Calculated properties

short-circuited SrIrO3/PbTiO3/SrIrO3 (001) capacitor with a tetragonal P4mm film and IrO2-terminated electrodes, 17 cation planes thick, ending in PbO, cubic perovskite SrIrO3 strained to fit the film, abrupt single-domain model, planes counted from the interface that the polarization points away from / r²SCAN+rVV10 (remark: not checked against measurements) / cation–anion polar displacement along the film normal in cation plane 13 0.36 angstrom / cation–anion polar displacement along the film normal in cation plane 14 0.28 angstrom / cation–anion polar displacement along the film normal in cation plane 15 0.35 angstrom / cation–anion polar displacement along the film normal in cation plane 16 0.28 angstrom / cation–anion polar displacement along the film normal in cation plane 17 0.29 angstrom
metal-ferroelectric-metal stack of (001)-oriented P4mm PbZr0.5Ti0.5O3 and Ag(001) electrodes at zero bias, 17 cation planes thick, ending in (Zr,Ti)O2, ordered alloy, fcc Ag strained to fit the film, abrupt single-domain model, planes counted from the interface that the polarization points away from / r²SCAN+rVV10 (remark: not checked against measurements) / cation–anion polar displacement along the film normal in cation plane 13 0.30 angstrom / cation–anion polar displacement along the film normal in cation plane 14 0.40 angstrom / cation–anion polar displacement along the film normal in cation plane 15 0.30 angstrom / cation–anion polar displacement along the film normal in cation plane 16 0.37 angstrom / cation–anion polar displacement along the film normal in cation plane 17 0.34 angstrom
short-circuited SrRuO3/PbTiO3/SrRuO3 (001) capacitor with a tetragonal P4mm film and RuO2-terminated electrodes, 17 cation planes thick, ending in PbO, cubic perovskite SrRuO3 strained to fit the film, abrupt single-domain model, with Sr in place of all the outermost cations at its top interface, polarized toward the top interface, planes counted from the interface that the polarization points away from / r²SCAN+rVV10 (remark: not checked against measurements) / cation–anion polar displacement along the film normal in cation plane 13 0.23 angstrom / cation–anion polar displacement along the film normal in cation plane 14 0.19 angstrom / cation–anion polar displacement along the film normal in cation plane 15 0.23 angstrom / cation–anion polar displacement along the film normal in cation plane 16 0.15 angstrom / cation–anion polar displacement along the film normal in cation plane 17 0.23 angstrom
metal-ferroelectric-metal stack of (001)-oriented P4mm BaTiO3 and Pt(001) electrodes at zero bias, 17 cation planes thick, ending in BaO, at -3% biaxial strain, fcc Pt strained to fit the film, single domain, planes counted from the interface that the polarization points away from / r²SCAN+rVV10 (remark: not checked against measurements; an interface reacted) / cation–anion polar displacement along the film normal in cation plane 13 0.26 angstrom / cation–anion polar displacement along the film normal in cation plane 14 0.25 angstrom / cation–anion polar displacement along the film normal in cation plane 15 0.27 angstrom / cation–anion polar displacement along the film normal in cation plane 16 0.24 angstrom / cation–anion polar displacement along the film normal in cation plane 17 0.34 angstrom
a shorted capacitor of tetragonal (P4mm) PbTiO3 (001) between Cr(001) electrodes, 17 cation planes thick, ending in PbO, bcc Cr strained to fit the film, abrupt single-domain model, planes counted from the interface that the polarization points away from / r²SCAN+rVV10 (remark: not checked against measurements) / cation–anion polar displacement along the film normal in cation plane 13 0.47 angstrom / cation–anion polar displacement along the film normal in cation plane 14 0.34 angstrom / cation–anion polar displacement along the film normal in cation plane 15 0.42 angstrom / cation–anion polar displacement along the film normal in cation plane 16 0.38 angstrom / cation–anion polar displacement along the film normal in cation plane 17 0.03 angstrom
metal-ferroelectric-metal stack of (001)-oriented P4mm KNbO3 and Ir(001) electrodes at zero bias, 17 cation planes thick, ending in KO, fcc Ir strained to fit the film, abrupt single-domain model, planes counted from the interface that the polarization points away from / r²SCAN+rVV10 (remark: not checked against measurements) / cation–anion polar displacement along the film normal in cation plane 13 0.08 angstrom / cation–anion polar displacement along the film normal in cation plane 14 0.14 angstrom / cation–anion polar displacement along the film normal in cation plane 15 0.06 angstrom / cation–anion polar displacement along the film normal in cation plane 16 0.17 angstrom / cation–anion polar displacement along the film normal in cation plane 17 -0.27 angstrom
(001)-oriented ferroelectric KNbO3 film (P4mm) sandwiched between short-circuited nickel-terminated NiAl(001) electrodes, abrupt interfaces, CsCl-type NiAl strained to match a single-domain, NbO2-terminated film of 17 cation planes, numbered from the film face carrying negative bound charge / r²SCAN+rVV10 (remark: not checked against measurements) / cation–anion polar displacement along the film normal in cation plane 13 0.11 angstrom / cation–anion polar displacement along the film normal in cation plane 14 0.05 angstrom / cation–anion polar displacement along the film normal in cation plane 15 0.06 angstrom / cation–anion polar displacement along the film normal in cation plane 16 0.02 angstrom / cation–anion polar displacement along the film normal in cation plane 17 0.03 angstrom
short-circuited SrRuO3/BaTiO3/SrRuO3 (001) capacitor with a tetragonal P4mm film and SrO-terminated electrodes, 21 cation planes thick, ending in TiO2, cubic perovskite SrRuO3 strained to fit the film, abrupt single-domain model, planes counted from the interface that the polarization points away from / r²SCAN+rVV10 (remark: not checked against measurements) / cation–anion polar displacement along the film normal in cation plane 13 0.10 angstrom / cation–anion polar displacement along the film normal in cation plane 14 0.08 angstrom / cation–anion polar displacement along the film normal in cation plane 15 0.10 angstrom / cation–anion polar displacement along the film normal in cation plane 16 0.08 angstrom / cation–anion polar displacement along the film normal in cation plane 17 0.10 angstrom / cation–anion polar displacement along the film normal in cation plane 18 0.08 angstrom
a shorted capacitor of tetragonal (P4mm) BaTiO3 (001) between VN(001) electrodes, 17 cation planes thick, ending in BaO, rock-salt VN strained to fit the film, abrupt single-domain model, planes counted from the interface that the polarization points away from / r²SCAN+rVV10 (remark: not checked against measurements) / cation–anion polar displacement along the film normal in cation plane 13 0.14 angstrom / cation–anion polar displacement along the film normal in cation plane 14 0.15 angstrom / cation–anion polar displacement along the film normal in cation plane 15 0.13 angstrom / cation–anion polar displacement along the film normal in cation plane 16 0.14 angstrom / cation–anion polar displacement along the film normal in cation plane 17 0.14 angstrom
metal-ferroelectric-metal stack of (001)-oriented P4mm BaTiO3 and Ag(001) electrodes at zero bias, 17 cation planes thick, ending in TiO2, fcc Ag strained to fit the film, abrupt single-domain model, planes counted from the interface that the polarization points away from / r²SCAN+rVV10 (remark: not checked against measurements) / cation–anion polar displacement along the film normal in cation plane 13 -0.01 angstrom / cation–anion polar displacement along the film normal in cation plane 14 -0.03 angstrom / cation–anion polar displacement along the film normal in cation plane 15 -0.09 angstrom / cation–anion polar displacement along the film normal in cation plane 16 -0.03 angstrom / cation–anion polar displacement along the film normal in cation plane 17 -0.14 angstrom
short-circuited SrMoO3/PbTiO3/SrMoO3 (001) capacitor with a tetragonal P4mm film and MoO2-terminated electrodes, 17 cation planes thick, ending in PbO, cubic perovskite SrMoO3 strained to fit the film, abrupt single-domain model, planes counted from the interface that the polarization points away from / r²SCAN+rVV10 (remark: not checked against measurements) / cation–anion polar displacement along the film normal in cation plane 13 0.26 angstrom / cation–anion polar displacement along the film normal in cation plane 14 0.17 angstrom / cation–anion polar displacement along the film normal in cation plane 15 0.16 angstrom / cation–anion polar displacement along the film normal in cation plane 16 0.08 angstrom / cation–anion polar displacement along the film normal in cation plane 17 -0.01 angstrom
(001)-oriented ferroelectric PbTiO3 film (P4mm) sandwiched between short-circuited rhodium-terminated RhAl(001) electrodes, abrupt interfaces, CsCl-type RhAl strained to match a single-domain, PbO-terminated film of 17 cation planes, numbered from the film face carrying negative bound charge / r²SCAN+rVV10 (remark: not checked against measurements; the electrode is strained by up to 7.8%) / cation–anion polar displacement along the film normal in cation plane 13 0.45 angstrom / cation–anion polar displacement along the film normal in cation plane 14 0.33 angstrom / cation–anion polar displacement along the film normal in cation plane 15 0.46 angstrom / cation–anion polar displacement along the film normal in cation plane 16 0.34 angstrom / cation–anion polar displacement along the film normal in cation plane 17 0.44 angstrom